{"formula": "MgO", "sg": "Fm3̄m, #225", "case": "under +3% shear between [001] and [110]", "xc": "r2SCAN meta-GGA", "harmonic mean of the directional hole effective masses [m_e]": 0.916, "elastic strain energy [meV per atom]": 4.118, "stress in shear [GPa]": 4.762}
{"formula": "Al2PAs", "sg": "P3m1", "case": "+2.4% biaxial strain in the (11-20) plane", "xc": "DFT (PBEsol)", "harmonic mean of the directional hole effective masses [m_e]": 0.301, "elastic strain energy [meV per atom]": 12.00, "direction-averaged in-plane stress σip (positive for tension) [GPa]": 3.689}
{"formula": "CuKTe", "sg": "P4/nmm, #129", "xc": "r²SCAN+D3(BJ)", "remark": "doubtful", "harmonic mean of the directional hole effective masses [m_e]": 0.453}
{"formula": "zincblende BP", "case": "at p = 6 GPa", "xc": "DFT (PBEsol)", "harmonic mean of the directional hole effective masses [m_e]": 0.278}
{"formula": "HfSiC₂", "sg": "P3m1, #156", "case": "+2% uniaxial strain parallel to [11̄00]", "xc": "DFT (PBEsol)", "remark": "doubtful", "harmonic mean of the directional hole effective masses [m_e]": 1.648}
{"formula": "GaAl₂P₂As", "sg": "I4̄m2, #119", "xc": "PBE+D3(BJ)", "harmonic mean of the directional hole effective masses [m_e]": 0.263}
{"formula": "zincblende SiGe", "case": "(001) in-plane biaxial strain of +0.5%", "xc": "DFT-LDA", "harmonic mean of the directional hole effective masses [m_e]": 0.163, "elastic strain energy [meV per atom]": 0.524, "direction-averaged in-plane stress σip (positive for tension) [GPa]": 0.808}
{"formula": "GaAlSb2", "sg": "P-4m2", "xc": "PBEsol+D3(BJ)", "harmonic mean of the directional hole effective masses [m_e]": 0.113}
{"formula": "CdBa₃F₈", "sg": "Pm3̄m, #221", "xc": "DFT-LDA", "remark": "doubtful", "harmonic mean of the directional hole effective masses [m_e]": 2.818}
{"formula": "tetragonal TiPbO₃", "sg": "P4mm, #99", "case": "(001) in-plane biaxial strain of -2%", "xc": "vdW-DF2", "harmonic mean of the directional hole effective masses [m_e]": 0.523}
{"formula": "InAlO3", "sg": "R3m", "case": "-2.4% biaxial strain in the (0001) plane", "xc": "DFT (PBE)", "remark": "doubtful", "harmonic mean of the directional hole effective masses [m_e]": 1.428}
{"formula": "ZnO", "sg": "F4̄3m, #216", "case": "+2.4% uniaxial strain parallel to [110]", "experiment": "unstrained ZnO (P63mc): Young's modulus 119 GPa (ceramic, 298 K, 0.5% porosity); unstrained ZnO (wurtzite, P63mc): hole mass 0.59 m_e; unstrained ZnO (zincite, P63mc): shear modulus 44.2 GPa (polycrystal, 298 K, 99% dense, ultrasonic interferometry)", "xc": "DFT (PBEsol)", "harmonic mean of the directional hole effective masses [m_e]": 0.317, "Hill shear modulus [GPa]": 39.23, "VRH-averaged elastic modulus E [GPa]": 107.8, "elastic strain energy [meV per atom]": 2.032, "axial stress under uniaxial loading (tensile positive) [GPa]": 2.580}
{"formula": "rock-salt SrS", "sg": "Fm-3m", "xc": "DFT (PBEsol)", "harmonic mean of the directional hole effective masses [m_e]": 0.509}
{"formula": "AlInP₂", "sg": "P4̄m2, #115", "xc": "PBE+D3(BJ)", "harmonic mean of the directional hole effective masses [m_e]": 0.262}
{"formula": "AlSrGeH", "sg": "P3m1, #156", "case": "(0001) in-plane biaxial strain of -1%", "xc": "DFT (PBEsol)", "harmonic mean of the directional hole effective masses [m_e]": 0.588, "Hill shear modulus [GPa]": 43.31, "VRH-averaged elastic modulus E [GPa]": 103.3, "stiffness matrix element C11 [GPa]": 152.8, "stiffness matrix element C12 [GPa]": 43.46}
{"formula": "alpha-B", "sg": "R-3m", "case": "-2.4% biaxial strain in the (10-10) plane, other dimensions held", "experiment": "unstrained B (β-rhombohedral, R-3m): hole mass 1.8 m_e", "xc": "DFT (PBEsol)", "harmonic mean of the directional hole effective masses [m_e]": 0.268, "elastic strain energy [meV per atom]": 16.38, "direction-averaged in-plane stress σip (positive for tension) [GPa]": -15.90}
{"formula": "GaScYN₃", "sg": "P3m1, #156", "case": "(0001) in-plane biaxial strain of -0.75%", "xc": "DFT-LDA", "harmonic mean of the directional hole effective masses [m_e]": 0.599}
{"formula": "rocksalt CaSe", "case": "(001) in-plane biaxial strain of -2%", "xc": "TASK", "harmonic mean of the directional hole effective masses [m_e]": 0.460}
{"formula": "cubic CeO₂", "case": "(001) in-plane biaxial strain of +0.75%", "xc": "WC", "remark": "doubtful", "harmonic mean of the directional hole effective masses [m_e]": 1.473}
{"formula": "rosiaite (PbSb₂O₆)", "case": "(0001) in-plane biaxial strain of +1%", "xc": "DFT (PBEsol)", "harmonic mean of the directional hole effective masses [m_e]": 0.686, "elastic strain energy [meV per atom]": 2.307, "direction-averaged in-plane stress σip (positive for tension) [GPa]": 2.654}
{"formula": "w-BN", "sg": "P63mc", "experiment": "BN (cubic, F-43m): shear modulus 409 GPa (isotropic average); BN (α, P63/mmc): Young's modulus 84.83 GPa (ceramic, 298 K, hot-pressed, parallel to pressing direction)", "xc": "DFT (PBEsol)", "harmonic mean of the directional hole effective masses [m_e]": 0.692, "Hill shear modulus [GPa]": 388.9, "VRH-averaged elastic modulus E [GPa]": 873.1, "stiffness matrix element C11 [GPa]": 948.8, "stiffness matrix element C12 [GPa]": 139.3}
{"formula": "Al₄SbAs₃", "sg": "I4̄2m, #121", "xc": "DFT (PBEsol)", "harmonic mean of the directional hole effective masses [m_e]": 0.210, "Hill shear modulus [GPa]": 36.12, "VRH-averaged elastic modulus E [GPa]": 91.79, "stiffness matrix element C11 [GPa]": 99.73, "stiffness matrix element C12 [GPa]": 50.20}
{"formula": "wolframite TaInO₄", "xc": "AM05", "harmonic mean of the directional hole effective masses [m_e]": 1.998}
{"formula": "AuK₃O", "sg": "Pm3̄m, #221", "case": "(001) in-plane biaxial strain of -0.5%", "xc": "mBJ", "remark": "doubtful", "harmonic mean of the directional hole effective masses [m_e]": 2.256}